First-principles data

Formula; System; Functional; Remark; Result
amorphous InGaZnO4; "Ga atom (bonded to 4 O; 3.77 Å from the defect) at an O vacancy holding one H (charge -1; as H on metal; the missing O was bonded to 1 In, 1 Ga and 2 Zn; nearest metals Zn at 1.9 Å, Zn at 2.1 Å, In at 2.7 Å, Ga at 2.7 Å and Zn at 3.1 Å)"; DFT-r2SCAN; "not checked against measurements; a learned potential made the glass; metals trap two of the electrons, and in HSE06 such forms are almost never as stable as charge +1; without the cell's charged background, about 0.2 eV higher per unit of positive charge; with the core hole its sign may differ"; "initial-state Ga 1s core-level shift (CLS) from the mean Ga binding energy in the defect-free film 0.32 eV; Ga 1s BE shift (initial state only, same atom, defective minus pristine) 0.25 eV"
amorphous SiO2 with 4.1 OH per nm²; "reaction O-H* + Hf(MeCp)2Me(OMe) → O-Hf(MeCp)2(OMe)* + CH4 (Hf(MeCp)2Me(OMe) = methoxo(methyl)bis(methylcyclopentadienyl)hafnium) at a full inhibitor layer of acetic acid (bound by AcOH + OH* → C2H3O2* + H2O; 3.4 per nm²), 1.45 nm² cell, gas at 10 Pa"; transition-state theory on HSE06-D3(BJ)//r2SCAN+rVV10; "not checked against measurements; a spectator ligand has slipped on or left its metal; one patch of a glass that a learned potential made; the slab has a lower form; with estimated vibrations"; base-10 logarithm of the reverse rate coefficient in s⁻¹ at 250 °C -4.4